Relaxed structures from a DFT study of N on O's site near the interface of Al2O3 on Al0.25Ga0.75N(0001)

They can include metastable forms and reference structures, such as a clean host or a free molecule. Learned potentials proposed many of the starting structures, and made any amorphous part.

A periodic cell (Al142Ga112H8N151O157, charge -1), relaxed in HSE06:
570
Lattice="11.037 11.47 0 -11.92 11.47 0 -0.3357 -0.4538 23.5157" pbc="T T T"
N -8.429 12.357 0.022
N 3.042 12.359 0.021
N 5.128 14.653 0.05
N 2.53 4.001 0.125
N -0.53 4.794 0.122
N -3.639 5.494 0.076
N 0.796 10.093 0.07
N -6.348 14.641 0.064
N 2.08 15.474 0.124
N -0.981 16.271 0.12
N -4.097 16.936 0.143
N 0.373 21.569 0.083
N 0.355 1.683 0.212
N 4.711 6.29 0.209
N -4.561 8.592 0.193
N 6.902 8.612 0.234
N -0.093 13.157 0.211
N -3.204 13.862 0.168
N 8.278 13.869 0.164
N 4.268 17.762 0.213
N 1.733 7.083 0.289
N -1.441 7.843 0.332
N -7.532 9.33 0.26
N 3.94 9.334 0.26
N -2.368 10.92 0.335
N 9.114 10.924 0.337
N -5.389 11.631 0.332
N 6.085 11.641 0.334
N 1.298 18.554 0.297
N -1.846 19.328 0.364
Al -6.75 12.929 0.737
Al 4.726 12.931 0.731
Ga -9.737 13.651 0.727
Ga 1.733 13.654 0.726
Ga -4.581 15.182 0.716
Ga 6.902 15.187 0.691
Ga -1.005 3.004 0.756
Ga 1.223 5.255 0.807
Ga -1.91 5.998 0.811
Ga -4.943 6.763 0.784
Al 3.492 7.574 0.848
Ga -8.912 10.628 0.768
Ga 2.563 10.625 0.761
Ga -0.527 11.344 0.812
Ga -1.457 14.488 0.752
Ga -7.594 15.938 0.77
Ga 3.869 15.936 0.771
Ga 0.765 16.732 0.805
Ga -2.368 17.489 0.795
Ga -5.371 18.241 0.779
Ga -0.967 22.804 0.812
Ga 0.354 8.354 0.856
Ga -2.815 9.093 0.902
Ga 8.665 9.081 0.892
Al -5.817 9.836 0.866
Al 5.657 9.841 0.878
Al -3.641 12.188 0.89
Al 7.839 12.183 0.886
Al 3.043 19.045 0.853
Ga -0.077 19.83 0.872
N -0.969 2.971 2.712
N 4.309 4.491 2.736
N -4.96 6.799 2.742
N 3.392 7.562 2.739
N -8.928 10.671 2.732
N 2.542 10.671 2.726
N -6.756 12.861 2.685
N 4.721 12.869 2.679
N -9.771 13.641 2.707
N 1.705 13.641 2.705
N -1.412 14.441 2.712
N -4.531 15.184 2.721
N 6.949 15.197 2.694
N 3.867 15.963 2.733
N 2.955 19.032 2.743
N 1.234 5.303 2.763
N -1.872 6.013 2.768
N 6.513 6.802 2.753
N 0.387 8.308 2.799
N -2.759 9.089 2.821
N 8.72 9.093 2.824
N -5.823 9.89 2.755
N 5.645 9.899 2.768
N -0.537 11.372 2.756
N 10.945 11.373 2.76
N -3.683 12.149 2.77
N 7.793 12.155 2.768
N 0.792 16.774 2.764
N -2.312 17.487 2.773
N -0.042 19.783 2.818
Ga 2.546 3.977 3.346
Al -5.423 11.653 3.343
Al 6.054 11.657 3.343
Al -8.482 12.402 3.342
Al 2.994 12.403 3.337
Ga -6.29 14.662 3.329
Ga 5.189 14.666 3.321
Ga 2.099 15.449 3.345
Ga 0.36 1.698 3.355
Ga -0.533 4.747 3.381
Ga -3.652 5.502 3.359
Ga 4.75 6.286 3.354
Al 1.678 7.045 3.375
Ga -1.415 7.806 3.383
Ga -4.53 8.578 3.408
Ga 6.948 8.581 3.401
Ga -7.616 9.367 3.352
Ga 3.859 9.368 3.351
Ga 0.803 10.118 3.398
Ga -2.32 10.889 3.395
Ga 9.158 10.887 3.391
Ga -0.084 13.172 3.354
Ga -3.19 13.943 3.362
Ga 8.287 13.945 3.354
Ga -0.981 16.222 3.379
Ga -4.094 16.974 3.35
Ga 4.306 17.754 3.354
Al 1.237 18.515 3.381
Ga -1.855 19.278 3.377
Ga 0.365 21.589 3.404
N -5.402 11.648 5.246
N 6.076 11.653 5.246
N 0.309 1.724 5.317
N -2.699 2.478 5.317
N 2.539 3.977 5.301
N -0.555 4.707 5.344
N -3.67 5.544 5.315
N -6.686 6.314 5.314
N 4.788 6.315 5.317
N 1.661 7.036 5.277
N -1.447 7.837 5.337
N -7.641 9.387 5.305
N 3.833 9.388 5.305
N 0.821 10.127 5.346
N 9.17 10.842 5.35
N -8.519 12.368 5.262
N 2.959 12.368 5.258
N -0.132 13.191 5.316
N -3.138 13.943 5.324
N -6.282 14.683 5.29
N 5.199 14.686 5.283
N 2.1 15.446 5.301
N -0.995 16.176 5.345
N -4.112 17.014 5.316
N 1.224 18.504 5.282
N -1.887 19.309 5.338
N -4.492 8.562 5.36
N 6.985 8.565 5.361
N -10.655 10.13 5.352
N -2.309 10.837 5.35
Ga 2.092 2.193 5.945
Al -0.978 2.958 5.946
Ga -4.067 3.733 5.917
Ga 4.315 4.508 5.891
Ga 1.22 5.254 5.949
Ga -1.877 6.026 5.921
Al -4.951 6.806 5.911
Al 6.528 6.807 5.905
Ga -8.051 7.582 5.917
Ga 3.426 7.582 5.915
Ga 0.345 8.328 5.936
Al -2.746 9.085 5.932
Al 8.732 9.086 5.927
Ga -5.849 9.868 5.914
Ga 5.629 9.869 5.91
Al -8.93 10.633 5.926
Al 2.547 10.633 5.924
Ga -3.637 12.149 5.926
Ga 7.842 12.151 5.923
Ga -6.748 12.899 5.903
Ga 4.73 12.9 5.9
Ga 1.652 13.663 5.944
Al -1.418 14.429 5.947
Ga -4.508 15.205 5.913
Ga 3.875 15.977 5.89
Ga 0.777 16.723 5.95
Ga -2.319 17.497 5.916
Ga -0.097 19.797 5.934
Ga -0.093 -0.08 5.962
Ga -0.534 11.39 5.962
N 4.267 4.497 7.834
N -4.945 6.808 7.8
N 6.532 6.808 7.797
N -2.726 9.099 7.829
N 8.752 9.101 7.827
N -8.912 10.608 7.828
N 2.564 10.61 7.827
N 3.828 15.967 7.833
N -0.059 -0.049 7.922
N 2.056 2.229 7.925
N -0.981 2.907 7.859
N -4.042 3.702 7.871
N 1.249 5.227 7.928
N -1.862 6.013 7.865
N -8.045 7.623 7.871
N 3.43 7.624 7.87
N 0.347 8.317 7.886
N -5.893 9.877 7.863
N 5.583 9.879 7.861
N -0.5 11.42 7.921
N -3.636 12.175 7.887
N 7.841 12.177 7.885
N -6.762 12.915 7.855
N 4.716 12.918 7.854
N 1.616 13.699 7.924
N -1.421 14.376 7.86
N -4.484 15.171 7.87
N 0.81 16.697 7.929
N -2.302 17.483 7.862
N -0.093 19.786 7.886
Ga -6.721 6.299 8.414
Ga 4.758 6.3 8.411
Ga -4.518 8.619 8.439
Ga 6.96 8.62 8.433
Ga -6.294 14.706 8.435
Ga 5.184 14.707 8.438
Al 0.329 1.69 8.542
Al -2.731 2.45 8.458
Al 2.571 3.971 8.478
Ga -0.572 4.719 8.504
Ga -3.638 5.524 8.467
Ga 1.678 7.054 8.505
Ga -1.421 7.794 8.505
Al -7.622 9.379 8.467
Al 3.856 9.38 8.465
Ga -10.671 10.095 8.533
Ga 0.808 10.096 8.535
Ga -2.284 10.887 8.5
Ga 9.193 10.887 8.498
Ga -5.42 11.663 8.501
Ga 6.058 11.663 8.499
Ga -8.526 12.392 8.509
Ga 2.953 12.394 8.509
Al -0.111 13.161 8.542
Al -3.171 13.92 8.455
Al 2.13 15.441 8.478
Ga -1.014 16.19 8.502
Ga -4.079 16.995 8.462
Ga 1.237 18.525 8.504
Ga -1.863 19.264 8.5
N -2.702 2.473 10.341
N -6.707 6.279 10.335
N 4.769 6.279 10.332
N -3.142 13.942 10.339
N 2.651 3.981 10.389
N -3.667 5.538 10.417
N -4.539 8.701 10.374
N 6.938 8.701 10.368
N -7.623 9.415 10.364
N 3.854 9.416 10.363
N -2.262 10.884 10.447
N 9.215 10.884 10.446
N -6.318 14.741 10.372
N 5.162 14.742 10.375
N 2.212 15.451 10.389
N -4.109 17.008 10.412
N -1.857 19.231 10.449
N 0.302 1.683 10.494
N -0.603 4.7 10.476
N 1.694 7.029 10.48
N -1.416 7.76 10.453
N -10.628 10.044 10.499
N 0.851 10.044 10.501
N -5.458 11.677 10.463
N 6.019 11.678 10.462
N -8.554 12.362 10.478
N 2.925 12.363 10.48
N -0.137 13.153 10.493
N -1.043 16.17 10.474
N 1.255 18.5 10.479
Ga -4.074 3.717 10.915
Ga 1.234 5.201 10.889
Ga -4.516 15.188 10.909
Ga 0.794 16.672 10.887
Al -1.022 2.933 11.041
Al 4.383 4.562 10.981
Ga -4.974 6.869 10.96
Ga 6.505 6.869 10.954
Ga -7.982 7.599 10.969
Ga 3.497 7.599 10.966
Ga -2.73 9.108 11.001
Ga 8.747 9.107 10.997
Al -5.885 9.91 10.989
Al 5.594 9.909 10.985
Ga -6.797 12.984 11.022
Ga 4.681 12.985 11.025
Al -1.461 14.404 11.039
Al 3.943 16.032 10.985
Ga 2.083 2.23 11.064
Ga 0.341 8.255 11.144
Al -8.926 10.6 11.106
Al 2.554 10.602 11.108
Ga -3.637 12.162 11.053
Ga 7.841 12.159 11.052
Ga 1.643 13.703 11.068
Ga -0.101 19.725 11.143
Ga -1.94 6.011 11.171
Ga -11.979 11.285 11.182
Ga -0.499 11.288 11.182
Ga -2.382 17.482 11.168
H -3.596 12.19 12.592
H 7.878 12.192 12.592
O 1.156 4.99 12.718
O -4.869 7.354 12.723
O 6.607 7.353 12.717
O -6.147 9.912 12.728
O 5.332 9.91 12.725
O -4.589 14.83 12.739
O 6.893 14.836 12.747
O -7.184 16.228 12.747
O 0.724 16.464 12.715
O -7.591 7.483 12.769
O 3.882 7.482 12.767
O -2.4 8.96 12.822
O -7.183 13.485 12.84
O 4.295 13.493 12.844
O 4.298 16.232 12.751
O -2.845 20.427 12.817
O -1.074 2.977 12.867
O -8.889 10.779 12.9
O 2.592 10.786 12.905
O -1.515 14.445 12.862
O 1.876 2.427 12.987
O -2.472 6.113 13.006
O 0.24 7.872 13.046
O -0.237 10.728 12.988
O 1.435 13.903 12.989
O -2.914 17.583 13.001
O -0.2 19.34 13.043
O -0.682 22.194 12.987
Al -3.311 7.649 13.559
Al -6.23 14.846 13.621
Al 5.251 14.851 13.627
Al -3.756 19.116 13.555
Al -2.724 2.848 13.749
Al 0.51 3.563 13.666
Al -6.148 8.299 13.694
Al 5.33 8.295 13.692
Al -3.168 14.312 13.74
Al 0.062 15.046 13.669
Al 4 6.042 13.79
Al 0.839 6.369 13.785
Al -7.319 10.739 13.837
Al 4.166 10.736 13.833
Al 3.56 17.514 13.794
Al 0.4 17.841 13.786
Al -0.895 9.195 13.947
Al -1.342 20.653 13.949
Al -8.595 13.621 13.977
Al 2.883 13.632 13.983
Al -10.338 11.142 14.186
Al 1.143 11.152 14.189
O -0.364 5.349 14.591
O 2.417 6.169 14.642
O -3.22 12.744 14.62
O 8.257 12.747 14.618
O -0.803 16.806 14.579
O 1.979 17.64 14.643
O 6.975 8.564 14.747
Al -2.144 5.704 14.797
O -4.503 8.564 14.753
O -6.364 11.866 14.816
O 5.113 11.87 14.813
O -7.768 14.985 14.837
O 3.717 14.993 14.847
Al -2.584 17.172 14.793
O -6.365 6.783 14.909
O 5.115 6.78 14.9
O -7.227 9.307 14.867
O 4.249 9.307 14.863
O -2.453 3.955 15.048
O -1.881 7.6 14.988
O -8.804 12.138 14.978
O 2.67 12.153 14.987
O -2.899 15.424 15.03
O -2.308 19.071 14.977
O 0.452 0.793 15.068
O 0.745 9.645 15.12
O -1.992 10.195 15.115
O 9.482 10.195 15.108
O 0.01 12.267 15.067
O -5.22 14.371 15.069
O 6.261 14.379 15.079
O 0.309 21.109 15.118
Al -1.741 11.918 15.26
Al 9.735 11.915 15.258
O 0.844 3.349 15.398
Al 6.614 12.549 15.433
Al -4.864 12.551 15.434
O 0.405 14.82 15.4
O -3.954 5.85 15.534
O -4.396 17.32 15.519
Al -3.46 9.541 15.84
Al 8.018 9.538 15.839
Al -4.961 7.241 16.007
Al 6.519 7.239 16.004
Al -3.973 4.136 16.183
Al -4.417 15.604 16.17
Al -0.114 4.74 16.327
Al -0.559 16.213 16.326
Al 2.362 6.349 16.414
O -4.196 11.008 16.407
O 7.282 11.008 16.406
Al -7.393 12.218 16.354
Al 4.085 12.222 16.354
Al 1.921 17.822 16.415
Al 0.555 1.929 16.559
Al -7.445 9.029 16.557
Al 4.03 9.03 16.554
Al 0.116 13.404 16.561
Al -7.576 15.321 16.579
Al 3.913 15.327 16.59
O -8.959 8.102 16.724
O 2.513 8.101 16.719
O -1.164 1.294 16.772
O -1.728 5.687 16.813
Al 0.986 9.103 16.771
O -1.599 12.76 16.776
O -2.17 17.153 16.796
O 0.297 17.628 16.832
Al 0.546 20.578 16.774
O 0.742 6.149 16.851
Al -1.831 7.466 16.913
Al -2.258 18.937 16.911
O -3.488 8.17 16.977
O -5.758 12.801 17.033
O 5.723 12.805 17.028
O -3.923 19.632 16.963
O -8.106 13.723 17.124
O 3.383 13.731 17.136
O -6.165 7.944 17.222
O 5.302 7.937 17.206
O -5.997 15.873 17.204
O 5.492 15.881 17.232
O 3.261 5.104 17.278
O -0.676 8.776 17.302
O -7.517 10.658 17.297
O 3.954 10.662 17.295
O 2.826 16.58 17.283
O -1.12 20.267 17.293
O -0.197 3.415 17.555
O -0.634 14.891 17.559
O -3.414 15.163 17.635
O -2.981 3.703 17.666
Al -4.75 11.752 17.931
Al 6.731 11.757 17.93
Al -1.86 2.384 17.956
O -10.41 12.797 18
O 1.077 12.795 17.994
Al -2.303 13.854 17.951
O -9.908 9.808 18.357
O 1.552 9.802 18.357
Al -2.397 5.241 18.561
O -3.425 12.569 18.646
O 8.054 12.577 18.647
Al -2.855 16.717 18.557
Al -8.653 13.702 18.81
Al 2.814 13.703 18.812
O -2.171 18.581 18.824
O -1.755 7.102 18.857
Al -6.417 7.585 18.945
Al 5.058 7.587 18.936
Al -1.196 9.219 18.976
Al -6.043 16.006 19.029
Al -1.654 20.676 18.98
O -5.576 10.702 19.087
O 5.895 10.74 19.097
Al -10.403 11.382 19.104
Al 1.08 11.385 19.101
Al 5.443 16.015 19.055
O 2.106 3.591 19.216
O 3.725 8.735 19.246
O -2.795 10.013 19.224
O 8.674 10.028 19.235
Al -7.398 10.569 19.217
Al 4.085 10.57 19.219
O -0.636 10.93 19.184
O 1.659 15.063 19.219
Al 2.48 16.693 19.247
O -1.079 22.395 19.177
Al 0.279 3.363 19.341
Al 2.926 5.22 19.252
O 4.642 5.917 19.286
O -7.742 8.732 19.262
O 4.204 17.39 19.297
O 1.242 18.035 19.343
O 1.676 6.562 19.355
Al -0.176 14.848 19.351
O -0.92 2.063 19.483
O -0.836 4.84 19.499
Al 1.938 8.367 19.529
O -8.523 11.994 19.469
O 2.949 11.994 19.472
O -1.361 13.533 19.477
O -7.141 14.652 19.514
O 4.339 14.665 19.533
O -1.298 16.317 19.512
O -4.414 16.545 19.513
Al 1.492 19.839 19.528
O -3.953 5.113 19.577
Al -2.075 11.869 19.577
Al 9.401 11.858 19.576
Al -0.19 6.571 19.697
Al -4.373 9.604 19.733
Al -0.633 18.05 19.714
O -4.995 8.016 19.814
O 6.455 8.065 19.776
Al 7.091 9.631 19.761
O -0.326 19.903 19.943
O 0.11 8.427 19.958
O -10.337 11.127 21.02
O 1.135 11.122 21.021
O 0.548 3.535 21.223
O 3.05 5.042 21.176
O -7.502 10.527 21.192
O 3.97 10.527 21.191
O -5.229 13.42 21.238
O 6.267 13.489 21.232
O 0.09 15.005 21.223
O 2.599 16.509 21.176
O -9.441 8.591 21.347
O 2.044 8.589 21.347
O -2.637 11.997 21.298
O 8.844 12 21.301
O -8.516 13.672 21.432
O 2.953 13.673 21.432
Al -6.692 14.32 21.417
Al 4.771 14.329 21.421
O -6.134 16.114 21.422
O 5.341 16.154 21.427
O -2.548 3.765 21.484
Al -3.897 5.039 21.518
O -0.677 6.285 21.459
O -4.248 9.67 21.503
O 7.201 9.711 21.522
O -3.003 15.22 21.48
Al -4.328 16.556 21.493
O -1.02 17.771 21.483
O -3.471 6.839 21.611
O -6.667 7.557 21.604
O 4.818 7.556 21.601
O -1.462 9.195 21.632
Al 0.473 9.517 21.635
Al -8.741 11.846 21.552
Al 2.734 11.842 21.551
N -3.883 18.294 21.599
O -1.865 20.693 21.646
Al 0.018 20.992 21.641
Al -0.891 4.462 21.72
Al -1.353 15.96 21.711
Al 2.245 3.56 21.755
Al -4.865 7.989 21.762
Al 6.669 7.965 21.766
Al -3.611 13.514 21.785
Al 7.883 13.503 21.782
Al 1.783 15.029 21.753
Al 4.49 5.809 21.853
Al -7.822 8.922 21.908
Al 3.676 8.912 21.905
Al 4.016 17.283 21.861
Al -1.86 7.458 22.021
Al -2.738 10.395 22.03
Al 8.743 10.38 22.028
Al -2.298 18.908 22.025
H 0.011 1.204 22.708
H -0.437 12.684 22.707
H 1.372 6.654 22.785
H 5.79 11.146 22.826
H -5.697 11.168 22.823
H 0.904 18.126 22.794
